Simulation summary

Task: estimate the r2SCAN+U result for triclinic RbMn(CO3)2 (P-1).
Answer: mean atomic volume 13.1 Å³/atom

Task: estimate the r2SCAN + SOC result for Li(NH3)2Br (C2/c).
Answer: r2SCAN band gap with spin-orbit coupling 4.70 eV

Q: What does r2SCAN give for Y3PbC (Pm-3m) (remark: metallic, and in good metals electrons carry most of the heat)?
A: The bulk/shear modulus ratio is 1.30, the longitudinal acoustic velocity is 4.97 km s⁻¹, the speed of sound (transverse waves) is 3.06 km s⁻¹, the mean sound speed is 3.38 km s⁻¹, the Debye characteristic temperature is 350 K and the κ_L,min is 0.75 W/m-K.

Task: estimate the r2SCAN result for ThTa2O7 (C2/m).
Answer: conduction-band effective mass 0.94 mₑ

Task: estimate the r2SCAN result for hexagonal Sr3TaN3 (P63/m).
Answer: ⟨V_Bader⟩(Sr) 20.0 Å³, ⟨V_Bader⟩(Ta) 22.6 Å³ and ⟨V_Bader⟩(N) 21.8 Å³

Task: estimate the r2SCAN + SOC result for ScHO (F-43m).
Answer: energy separation of the spin-split valence bands 0.00 meV and conduction band spin-splitting energy 0.00 meV

Q: What does r2SCAN + SOC give for K2HgZnF6 (Fm-3m)?
A: The energy separation of the spin-split valence bands is 0.00 meV, the VB spin-splitting coefficient α is 0.00 eV Å, the conduction band spin-splitting energy is 0.00 meV and the spin-splitting strength α in the conduction band is 0.00 eV Å.

Q: What does r2SCAN give for RbAcNb2O7 (P4/mmm)?
A: The main component V_zz of the EFG tensor at Nb is -1.63 ×10²¹ V/m², the asymmetry parameter of the electric field gradient at Nb is 0.00, the abs(C_Q) for Nb is 12.6 MHz and the Nb NQR frequency ν_NQR (highest line) is 2.10 MHz.

Task: estimate the r2SCAN result for rhombohedral YAu4ZnAl2 (R-3m).
Answer: Im ε_inter at ħω = 3 eV 11 and Im ε_inter at ħω = 5 eV 5.5

Task: estimate the r2SCAN result for tetragonal Pd4AuIn3 (P4/mmm).
Answer: reflectance at a wavelength of 450 nm 40 %, reflectance at a wavelength of 550 nm 44 %, reflectance at a wavelength of 633 nm 64 % and reflectance at a wavelength of 650 nm 67 %

Task: estimate the r2SCAN result for LaPt4Zn6 (P-6m2).
Answer: elastic stiffness constant C11 173 GPa, elastic stiffness constant C12 117 GPa, elastic stiffness constant C13 110 GPa, elastic stiffness constant C33 186 GPa and elastic stiffness constant C44 33.7 GPa

Q: What does r2SCAN give for tetragonal LaRu2Sb2 (P4/nmm)?
A: The reflectance at a wavelength of 450 nm is 38 %, the reflectance at a wavelength of 550 nm is 48 %, the reflectance at a wavelength of 633 nm is 51 % and the reflectance at a wavelength of 650 nm is 52 %.

Task: estimate the r2SCAN result for the 121Sb Mössbauer spectrum of tetragonal La2ScIr4Sb3 (P-4m2).
Answer: mean isomer shift δ with respect to InSb 2.71 mm/s

Task: estimate the r2SCAN+U result for triclinic ZnCoP2O7 (P-1).
Answer: elastic stiffness constant C44 49.7 GPa, elastic stiffness constant C55 48.8 GPa, elastic stiffness constant C66 58.0 GPa, elastic stiffness constant C14 1.5 GPa, elastic stiffness constant C15 4.7 GPa and elastic stiffness constant C16 5.3 GPa

Q: What does r2SCAN give for monoclinic Ba3Au2In4 (C2/m)?
A: The reflectance trough wavelength is 460 nm and the R at the reflectance dip is 46 %.

Task: estimate the r2SCAN result for Cs2TiO(P2O7) (P212121).
Answer: G-modulus 16.2 GPa, elastic modulus 41.0 GPa, Poisson ratio 0.27, volumetric mass density 3.58 g/cc, K 28.3 GPa and universal anisotropy index A^U 0.94

Q: What does r2SCAN+rVV10 give for RaCm2Si2S8 (Cc)?
A: The main component V_zz of the EFG tensor at Ra is 13.7 ×10²¹ V/m² and the asymmetry parameter of the electric field gradient at Ra is 0.36.

Task: estimate the HSE06 result for monoclinic K2Ni2TeO6 (C2/m).
Answer: calculated band-gap energy 4.19 eV

Task: estimate the r2SCAN result for SrAgGa2Si (Imm2).
Answer: free-carrier plasma energy without interband screening 4.51 eV, smallest principal value of unscreened ħω_p 3.44 eV, lowest plasmon frequency 13.30 eV, solar absorptance at zero transmittance 44 %, fraction of daylight transmitted by a 10-nm-thick film 20 % and hyperbolic bandwidth 0.00 eV

Task: estimate the r2SCAN+rVV10 result for monoclinic BiAtBr4 (C2/c).
Answer: calculated minimum direct energy gap 2.11 eV, calculated band gap in the presence of spin-orbit coupling 1.00 eV and calculated direct band gap with SOC 1.15 eV

Task: estimate the r2SCAN result for PdGa2Al8 (C2/m).
Answer: number of 3p electrons per aluminum atom in filled states 2.0 and barycentre of the filled part of the Al 3p band referenced to the Fermi energy -4.64 eV

Q: What does r2SCAN give for cubic Mo3Ru (Pm-3n)?
A: The real permittivity ε′ at 633 nm is -12 and the dielectric loss factor ε″ at 633 nm wavelength is 38.

Task: estimate the r2SCAN result for triclinic VRu2Ir (P1).
Answer: mean atomic volume 13.6 Å³/atom

Q: What does r2SCAN+rVV10 give for rhombohedral SrCaCu2 (R3m)?
A: The mean net atomic charge of Sr from Bader analysis is 1.07 e, the mean net atomic charge of Ca from Bader analysis is 0.84 e and the mean net atomic charge of Cu from Bader analysis is -0.95 e.

Task: estimate the r2SCAN+rVV10 result for monoclinic RbLiGeBr4 (P21/m).
Answer: mean atomic volume 30.6 Å³/atom

Task: estimate the r2SCAN+rVV10 result for cubic Ba3InO (Pm-3m).
Answer: ω_p 2.82 eV, RMS Fermi velocity 3.87 ×10⁵ m/s, resistivity–mean free path product (ρλ) 25.6 ×10⁻¹⁶ Ω m² and spin polarization P of the electric current -51 %

Task: estimate the r2SCAN result for monoclinic Pt8Ge2B (C2/m).
Answer: ⟨V_Bader⟩(Pt) 17.4 Å³, ⟨V_Bader⟩(Ge) 11.0 Å³ and ⟨V_Bader⟩(B) 5.9 Å³

Task: estimate the r2SCAN result for tetragonal Pd5Au2Ga (I4/mmm).
Answer: elastic stiffness constant C11 196 GPa, elastic stiffness constant C12 149 GPa, elastic stiffness constant C13 166 GPa, elastic stiffness constant C33 198 GPa, elastic stiffness constant C44 76.7 GPa and elastic stiffness constant C66 37.5 GPa

Q: What does r2SCAN give for alumotantite (aluminum orthotantalate)?
A: The G-modulus is 143 GPa, the elastic modulus is 363 GPa, the Poisson ratio is 0.27, the volumetric mass density is 7.52 g/cc, the K is 262 GPa and the universal anisotropy index A^U is 0.28.
In experiments on it, the density is 7.47 g/cm³ (alumotantite).

Task: estimate the r2SCAN result for cubic Hf6SnBi (Pm-3).
Answer: Hf 5d PDOS at E_F (states/eV/Hf atom) 1.37, Sn 5s PDOS at E_F (states/eV/Sn atom) 0.023, Sn 5p PDOS at E_F (states/eV/Sn atom) 0.22, Bi 6s PDOS at E_F (states/eV/Bi atom) 0.025 and Bi 6p PDOS at E_F (states/eV/Bi atom) 0.17

Q: What does r2SCAN give for tetragonal Sr2Pd3AgSn4 (P-4m2)?
A: The absorption cross section per unit volume of a small sphere in water from 400 to 700 nm is 38 μm²/μm³ and the absorption cross section per unit volume of a small sphere in water from 700 to 1350 nm is 4.7 μm²/μm³.

Q: What does r2SCAN give for MgGaO(BO3) (Pnma)?
A: The mean atomic volume is 9.4 Å³/atom.